Simulation summary

Si diffusion along the Σ19 (116)[1-10] symmetric tilt grain boundary in bcc Mo by r2SCAN (remark: this method missed its lab check) → energy of substitutional Si relative to the lowest-energy Si configuration there 0.00 eV, energy difference between the substitutional Si–vacancy pair on Mo sites and the most stable state of Si there 0.77 eV, excess energy of interstitial or interstitialcy Si over the most favorable Si state there 0.41 eV
Si diffusion along the Σ3(111)[11̄0] symmetric tilt GB in fcc Ir by RPBE (remark: the same calculation in r2SCAN missed its lab check) → energy of substitutional Si relative to the lowest-energy Si configuration there 0.00 eV, energy difference between the substitutional Si–vacancy pair on Ir sites and the most stable state of Si there 1.12 eV